RhAl [Pm-3m], interstitial H, most stable site, H next to 2 Rh, H taken from H2 gas | DFT-r2SCAN (remark: not checked against measurements) | solution energy E_sol excluding zero-point energy: 1.41 eV | solution energy E_sol including zero-point energy: 1.45 eV
hexagonal Ru [P6_3/mmc, no. 194], carbon interstitial, most favorable site, C 6-fold coordinated to Ru, μ_C referenced to CH4 consumed and H2 formed | DFT-r2SCAN (remark: this method missed its lab check on heats of solution) | solution energy E_sol excluding zero-point energy: 2.98 eV | solution energy E_sol including zero-point energy: 2.43 eV
amorphous SiO2 (low density), one Cl2 molecule, lowest-energy site in one cell, centered 3.24 Å from the nearest atom of the pristine glass, shortest contact Cl–O 3.18 Å | rev-vdW-DF2 on r²SCAN+rVV10 geometries (remark: not checked against measurements; the glass is a bond-switching model) | insertion energy (from the gas phase, negative when bound): -0.42 eV
SiOCN glass (H atomic fraction 11%, model stoichiometry Si40O40N18C10H14), one HF molecule, lowest-energy site in one cell, centered 1.89 Å from the nearest atom of the pristine glass, shortest contact H–O 1.56 Å | rev-vdW-DF2 on r²SCAN+rVV10 geometries (remark: not checked against measurements; the glass is a bond-switching model; for the intact gas, which may also react with the glass) | insertion energy (from the gas phase, negative when bound): -0.69 eV
cubic Rh [Fm-3m, no. 225], helium interstitial, most favorable site, He coordination: 6 Rh, reference state: He(g) | DFT-r2SCAN (remark: not checked against measurements) | solution energy E_sol excluding zero-point energy: 5.10 eV | solution energy E_sol including zero-point energy: 5.19 eV
WSi2 [I4/mmm], Au on W's site | DFT-r2SCAN (remark: not checked against measurements; may not be converged with the cell's size) | Au impurity formation energy, referenced to bulk Au and bulk W: 4.18 eV
hydrogenated amorphous silicon nitride (SiN:H) with 20% H (modelled as Si44N62H26), one NO molecule, at one cell's lowest site, centred 2.8 Å from the nearest atom of the undisturbed glass, closest contact N to H 2.39 Å | r²SCAN on r²SCAN+rVV10 geometries (remark: not checked against measurements; the glass is a bond-switching model; the search can miss sites where the gas takes an electron or reacts) | insertion energy (from the gas phase, negative when bound): -0.22 eV
extra Co atom in porous organosilicate glass (SiCOH) with two methyl groups to three Si, charge state +2, EF at midgap, averaged over the lowest-energy site of each cell | HSE06 on r²SCAN geometries (remark: not checked against measurements; the glass is a bond-switching model) | solution energy (atomic Co reference): -0.30 eV
a-SiOC (9 at.% C, H-free, Si42C10O64 supercell), one NO molecule, lowest-energy site in one cell, centered 3.09 Å from the nearest atom of the pristine glass, shortest contact N–O 2.90 Å | rev-vdW-DF2 on r²SCAN+rVV10 geometries (remark: not checked against measurements; the glass is a bond-switching model; the search can miss sites where the gas takes an electron or reacts) | insertion energy (from the gas phase, negative when bound): -0.36 eV
Si27C18O45H54 model of organosilicate glass (SiCOH) with a methyl-to-silicon ratio of 2:3, one Xe atom, lowest-energy site in one cell, centered 2.63 Å from the nearest atom of the pristine glass, shortest contact Xe–H 2.97 Å | r²SCAN on r²SCAN+rVV10 geometries (remark: not checked against measurements; the glass is a bond-switching model) | insertion energy (from the gas phase, negative when bound): 0.25 eV
cubic AlIr [Pm-3m, no. 221], N at a vacancy trap on the Al sublattice, N neighboring 3 Al and 2 Ir, vacancy creation included, reference states: N2(g) for added N, elemental aluminum for removed Al | RPBE on rescaled r²SCAN geometries (remark: not checked against measurements; the real crystal is probably full of vacancies, unlike this ideal one) | solution energy E_sol excluding zero-point energy: 4.51 eV | dissolution energy with r2SCAN zero-point correction: 4.56 eV
hexagonal TaN [P-6m2, no. 187], boron interstitial, preferred site, B from B2H6 with H2 evolution | RPBE on rescaled r²SCAN geometries (remark: not checked against measurements) | solution energy E_sol excluding zero-point energy: 5.16 eV | dissolution energy with r2SCAN zero-point correction: 4.86 eV
organosilica glass (SiCOH) with equimolar CH3 and Si (model composition Si22C22O33H66), one H2 molecule, guest in the most stable position of one cell, its centre 2.7 Å from the nearest atom of the empty glass, nearest guest–host pair H–H at 2.54 Å | r²SCAN on r²SCAN+rVV10 geometries (remark: not checked against measurements; the glass is a bond-switching model) | insertion energy (from the gas phase, negative when bound): -0.03 eV
single Ca interstitial in bond-switching amorphous SiO2 of ordinary density, charge state q = 0, lowest-energy site per supercell, averaged over supercells | r²SCAN+rVV10 on r²SCAN geometries (remark: not checked against measurements; the glass is a bond-switching model) | heat of solution relative to bulk Ca: -0.83 eV | solution energy (atomic Ca reference): -3.07 eV
cubic Ta [Im-3m, no. 229], H–vacancy complex, H coordinated by 5 Ta, vacancy formation energy included, H referenced to gas-phase H2 | PBEsol on rescaled r²SCAN geometries (remark: not checked against measurements) | solution energy E_sol excluding zero-point energy: 2.34 eV | dissolution energy with r2SCAN zero-point correction: 2.36 eV
orthorhombic RhSi [Pnma, no. 62], B at a vacancy trap on the Rh sublattice, B neighbouring 3 Si and 2 Rh, vacancy creation included, B dissolved from rhombohedral α-B, Rh removed to its elemental phase | DFT-r2SCAN (remark: not checked against measurements) | solution energy E_sol excluding zero-point energy: 3.79 eV